We ran PW6B95-D3(BJ)//ωB97X-D3(BJ) on the pre-reaction complex of the gas-phase protolysis Ga(C2H5)2(NH2) + NH3 → Ga(C2H5)(NH2)2 + C2H6 (singlet) (remark: not checked against measurements) and found that its enthalpy at 298 K relative to the separated reactants is -52.3 kJ/mol.